First-principles data

Compound & System & Theory & Remark & Result \\
\hline
zinc-blende Si₀.₅Ge₀.₅ & Zn-on-Si substitution (Zn_Si), an ordered alloy, charge -1, spin 1/2, about Cs symmetry, nucleus: Zn with 4 Ge at 2.38 to 2.50 Å, part of the defect, 2.5 Å from the atom with the most spin & r2SCAN on HSE06 geometries & probably depends on the cell's size & quadrupole coupling constant of ⁶⁷Zn 21.7 MHz; site spin magnetisation (Voronoi-cell integration) 0.075 electrons \\
amorphous In-Zn oxide (In:Zn = 1:5) & O atom (neighbours Zn at 1.94 Å (which has 4 O), Zn at 1.95 Å (4 O), In at 2.11 Å (5 O); 3.9 Å from the defect) at an O vacancy (charge 0; the missing O was bonded to 1 In and 3 Zn; nearest metals Zn at 1.6 Å, Zn at 2.1 Å, Zn at 2.3 Å, In at 2.6 Å and Zn at 3.3 Å) & HSE06 ΔSCF on r2SCAN geometries & not checked against measurements; a learned potential made the glass & XPS chemical shift ΔE_b of the O 1s level relative to its mean in the defect-free film -0.66 eV \\
monoclinic hafnium dioxide & complex formed by a Sc-on-Hf substitution and a C-on-O substitution (Sc_Hf–C_O), charge +1, spin 1, on the O site with 3 Hf at a mean 2.08 Å, about C1 symmetry, nucleus: Hf with 6 O at 2.04 to 2.27 Å and 1 C at 2.46 Å, 2.46 Å from the atom with the most spin & HSE06 & the ground state is unsure; the isotropic part lacks core polarization & hafnium-177 hyperfine interaction tensor eigenvalue closest to zero 44.8 MHz; hafnium-177 hyperfine interaction tensor eigenvalue with the middle absolute value 45.4 MHz; ¹⁷⁷Hf principal hyperfine coupling constant (largest in magnitude) 59.4 MHz \\
adsorbate-free Pd (111) facet & surface Pd atom (bonded to H and 9 Pd, and to Cl of the adsorbate; 0.1 Å above the adsorbate-free surface's top heavy atom) beside reacted HCl (split into Cl (on Pd) and H (on Pd)), surface coverage 0.95 nm⁻² & r2SCAN+rVV10 & other products may be lower & interatomic distance between bonded Pd and H atoms 1.83 Å; minimum Pd–Pd bond length 2.73 Å; longest Pd-Pd bond distance 2.89 Å; Pd–Cl(ads) bond length 2.51 Å \\